Calculated properties

When an O atom (bonded to 3 Ga; 2.56 Å from the defect) at interstitial H (charge -1; as a hydroxyl; nearest metals Ga at 2.3 Å, Ga at 2.5 Å, In at 2.7 Å, Ga at 2.9 Å and In at 3.1 Å) in amorphous In-Ga oxide (In:Ga = 1:2) is calculated with r²SCAN (remark: not checked against measurements; a learned potential made the glass; metals trap two of the electrons, and in HSE06 such forms are almost never as stable as charge +1; without the cell's charged background, about 0.2 eV higher per unit of positive charge; with the core hole its sign may differ), the initial-state chemical shift of the O 1s binding energy from its mean in the defect-free film is -0.62 eV and the defect-induced initial-state shift in the O 1s binding energy of the same atom is 0.16 eV.

When Si substituting for Co at the coincidence interface of Si-terminated CoSi2(111) with N-terminated wurtzite AlN(000-1) (one antisite atom per 1.10 nm², matched at 9:13 surface cells, rotated by 13.9°, AlN strained by 0.7% and 0.7%) is calculated with GGA-PBEsol (remark: not checked against measurements; an idealized interface, with no sites tried inside the AlN), the lowest segregation energy, referenced to a substitutional site in bulk CoSi$_{2}$ (negative values favour segregation) is -0.67 eV.

When an N atom (in H3N2Ru; bonded to H, N and Ru; accepting an H bond from O) of the adsorbed product of the step O-Ru(C5H5)* + N2H4 → O-Ru(NHNH2)* + CpH (earlier: RuCp2 binds at O-H and loses Cp as CpH) on (101) face of alpha-cristobalite SiO$_{2}$ carrying 4.9 hydroxyls per square nanometre as single silanols (coverage 0.61 per nm²) is calculated with HSE06 ΔSCF on r²SCAN+rVV10 geometries (remark: not checked against measurements; the product may have lower forms), the ΔBE(N 1s) vs. N bonded to 2 H and N in N$_{2}$H$_{4}$(g) is -0.63 eV.

When the reaction [C5H7O2]* + MoO2Cl2 → Cl* + [C5H7O2]MoO2Cl* at a full inhibitor layer of acetylacetone (enol) (bound by Hacac + OH* → C5H7O2* + H2O; 3.6 per nm²), less one molecule per cell, on non-crystalline Al$_{2}$O$_{3}$ with 7.2 surface OH groups per square nanometer (1.11 nm² cell, gas at 10 Pa) is calculated with transition-state theory on optB88-vdW//r²SCAN+rVV10 (remark: not checked against measurements; a surface atom is drawn up, over an unknown barrier; from a constrained structure, not a true saddle; one patch of a glass that a learned potential made; the product can fall back, so it assumes a further step that takes 1 s; the slab has a lower form; the top may be a constrained point on the way into the layer; with estimated vibrations), the log10 of net reaction events per site per second at 250 °C, disregarding competing reactions is -11.5, the log10 of net reaction events per site per second at 400 °C, disregarding competing reactions is -12.0 and the log10 of net reaction events per site per second at 550 °C, disregarding competing reactions is -12.2.

When the gas-phase dissociative electron attachment e⁻ + CuMe → Cu + CH3⁻ is calculated with PBE0-D3(BJ)//ωB97X-D3(BJ) (remark: not checked against measurements), the reaction threshold energy from thermochemistry at 0 K is 2.37 eV.

We ran r²SCAN+rVV10 on a neutral As atom on Ge's site in clean Ge(001)-2×1 (1.28 nm² cell) (remark: this method missed its lab check) and found that its E$_{seg}$, 9th → 1st (outermost) layer (negative if favorable) is -0.99 eV, its E(layer 2) − E(layer 9) is -0.55 eV, its energy change on moving the atom from the ninth to the third layer, between dimer rows is -0.21 eV, its segregation energy to the 3rd atomic layer from the 9th, under a dimer row (negative = energetically favored) is -0.51 eV, its segregation energy from layer 9 to layer 4 (between dimer rows), negative if favorable is -0.22 eV and its ΔE(9→4) under a dimer row, negative when favorable is -0.45 eV.

We ran GGA-PBEsol on the band of the bend of SiH bonded to Ru and three Si (the lower in wavenumber of 2 such; one mode per cell) at the reacting site after the step Si-H* + RuCp2 → Si-Ru(C5H5)* + CpH on Si(100)-(2×1), with one H on each dimer atom (1.2 nm² cell) (remark: the product may have lower forms) and found that its band position (harmonic approximation) is 548 cm-1.

We ran rev-vdW-DF2 on r²SCAN+rVV10 geometries on single Pd atom on free-standing ML 1H-MoTe$_{2}$ with one empty Te column (remark: the same calculation in r2SCAN+rVV10 missed its lab check) and found that its binding energy at the global-minimum site with respect to the free atom, positive if bound is 3.96 eV, its transition-state energy for penetration relative to the free atom is -2.68 eV, its energy at the global minimum site vs. adatom on the pristine sheet is -1.43 eV and its energy relative to an adatom on the pristine sheet at the transition state for passing through is -0.15 eV.

When a Zn atom (bonded to 4 O; 2.56 Å from the defect) at interstitial H (charge -1; as a hydroxyl; nearest metals Zn at 2.6 Å, Ga at 2.6 Å, Ga at 2.7 Å, In at 3.3 Å and In at 3.3 Å) in amorphous indium gallium zinc oxide with an atomic ratio of In:Ga:Zn = 1:3:2 is calculated with HSE06 on r²SCAN geometries (remark: such values missed their lab check; a learned potential made the glass; metals trap two of the electrons, and in HSE06 such forms are almost never as stable as charge +1), the ⁶⁷Zn C_Q is -22.0 MHz.

When the reactant complex of the gas-phase abstraction MoH2Cp2 + O → MoHCp2 + OH (triplet) is calculated with ωB97M-V//ωB97X-D3(BJ) (remark: not checked against measurements), the enthalpy relative to the separated reactants at 298 K is -116.8 kJ mol⁻¹.

When the dissociative attachment process e + SiF$_{2}$Cl$_{2}$ → Cl + SiF$_{2}$Cl⁻ in the gas phase is calculated with B2GP-PLYP-D3(BJ)//ωB97X-D3(BJ) (remark: not checked against measurements), the reaction threshold energy from thermochemistry at 0 K is 2.28 eV.

When MoH2Cp2 adsorbed on Mo(110) precovered with 4.6 H per nm² (1.75 nm² cell) is calculated with rev-vdW-DF2, the net charge of the adsorbed species by Bader analysis is -1.38 e, the work-function difference between the surface with and without the adsorbate is -0.89 eV and the highest harmonic wavenumber of the adsorbate is 3151 cm-1.

When polar orthorhombic HfO$_{2}$ (space group 29) with cation-site Nd at 6.25% and compensating O vacancies on 1.56% of the O sublattice ((111) film at 0% biaxial strain, one quasi-random Hf30Nd2O63 cell, single domain, axis 1 the long one and 3 along the polarization as counted from fluorite) is calculated with LDA (remark: not checked against measurements), the d$_{33}$,f along the film normal is -2.05 pm/V.

When the 13 O atoms (those within 4 Å of the defect) at interstitial H (charge -1; as H on metal; nearest metals Ga at 1.9 Å, In at 1.9 Å, Ga at 3.2 Å, Ga at 3.2 Å and Ga at 3.4 Å) in amorphous InGaZnO$_{4}$ (a-InGaZnO$_{4}$) is calculated with r²SCAN (remark: not checked against measurements; a learned potential made the glass; usually not the lowest form at this charge; includes a lasting rearrangement of the glass; without the cell's charged background, about 0.2 eV higher per unit of positive charge), the initial-state ⟨E$_{B}$(defect) − E$_{B}$(no defect)⟩ for the O 1s level of the same atoms is -0.12 eV.

We ran RPBE ΔSCF on r²SCAN+rVV10 geometries on a surface Si atom (bonded to 4 Ni and Si, and to C of the adsorbate; 0.2 Å above the adsorbate-free surface's top heavy atom; one of 2 alike) beside intact adsorbed NiCp2 on bare NiSi(010), in the setting Pnma, whose b is the shortest axis (coverage 0.89 per nm²) (remark: its lab check passed, but had no case like this; the thin slab distorts; the surface is metastable, as it has a lower form; partly dissociated, with a bond stretched by over 18%) and found that its binding energy E$_{b}$ of the silicon 2p3/2 level with respect to the Fermi energy after calibration to one experimental line is 99.34 eV and its Si 2p3/2 chemical shift referenced to the substrate's own Si 2p3/2 line is -0.34 eV.

We ran HSE06 on r²SCAN+rVV10 geometries on a freestanding (001)-oriented film of GeO$_{2}$ in the α-PbO$_{2}$ structure (Pbcn, 3 cation layers thick) (indexed on a 4.3 × 5.3 × 4.8 Å cell, bare) (remark: not checked against measurements; it may have no barrier to the lower form; only metastable; the k-mesh can miss a band edge) and found that its EA (bulk band edge, mean of both faces) is 4.75 eV.

When the reaction HCl(g) → HCl(surface, split or whole) on HCl-adsorbed rutile SnO$_{2}$(110) (surface density 4.7 HCl nm⁻², no preadsorbed species) (1.29 nm² cell) is calculated with HSE06//r²SCAN+rVV10 (remark: not checked against measurements; sensitive to the slab's thickness), the mean ΔE$_{rxn}$ from zero up to this coverage is -1.81 eV and the average ΔE of reaction over the coverage range from 3.1 per nm² to the present coverage is -1.38 eV.

We ran binary-encounter-Bethe (BEB) theory on Hartree-Fock orbitals with an ωB97M-V threshold on gaseous Rh(PF3) (name: (trifluorophosphine)rhodium) (remark: not checked against measurements; Hartree-Fock's electronic state may differ from DFT's) and found that its total ionisation cross section σ$_{ion}$ for 10 eV electrons is 0.209 Å², its total ionisation cross section σ$_{ion}$ for 12 eV electrons is 0.744 Å², its total ionisation cross section σ$_{ion}$ for 15 eV electrons is 1.78 Å², its total ionisation cross section σ$_{ion}$ for 20 eV electrons is 3.47 Å², its total ionisation cross section σ$_{ion}$ for 30 eV electrons is 6.58 Å² and its total ionisation cross section σ$_{ion}$ for 50 eV electrons is 9.58 Å².

When the gas-phase dissociation InMe3(thf) → InMe3 + THF (thf: tetrahydrofuran) is calculated with B2GP-PLYP-D3(BJ)//ωB97X-D3(BJ) (remark: not checked against measurements), the BDE(0 K) is 0.63 eV.

We ran r²SCAN-D4//ωB97X-D3(BJ) on the gas-phase dissociation Mo(cod)(CO) → Mo(cod) + CO (cod: 1,5-cyclooctadiene) (remark: not checked against measurements) and found that its BDE(0 K) is 1.68 eV.

We ran r²SCAN on Ru solute atom at the [1$\bar{1}$0]-axis Σ11 symmetric tilt CSL boundary on the (113) plane of fcc Cu (one solute atom per 0.85 nm²) (remark: this method missed its lab check) and found that its min E$_{seg}$ vs. substitutional solute in bulk Cu (E$_{seg}$ < 0: segregation favored) is 0.00 eV.

When the electron-induced heterolysis SnH(SiH$_{3}$) → SnH⁺ + SiH$_{3}$⁻ in the gas phase is calculated with CCSD(T)//ωB97X-D3(BJ) (remark: not checked against measurements), the reaction threshold energy from thermochemistry at 0 K is 8.08 eV.

When the gas-phase reaction Al(OMe)3 + NH3 → Al(NH2)(OMe)2 + MeOH is calculated with CCSD(T)//PBE0-D3(BJ) (remark: not checked against measurements; the saddle lies below the separated products; the reactants first form a complex; the barrier from the reactants' complex may be much higher), the single-step enthalpy barrier at 298 K from separated reactants is -28.2 kJ mol⁻¹.

We ran r²SCAN+rVV10 on the reaction P-O + HF → P-F + H-O of one molecule with one P-O bond in Si$_{28}$B$_{6}$P$_{4}$O$_{75}$ model of BPSG with three B and two P for every 14 Si (at one 1.57 Å bond picked as typical, with the attacked P bonded to 4 O, and the leaving O to 1 P and 1 Si at an angle of 134° to the bond, in the product) (remark: the glass is a bond-switching model) and found that its P(attacked)–O(leaving) distance is 2.99 Å, its separation between the P under attack and the incoming molecule's F is 1.55 Å, its F(molecule)–H(transferred) distance is 4.13 Å and its distance between the leaving-group oxygen and the transferring hydrogen is 0.97 Å.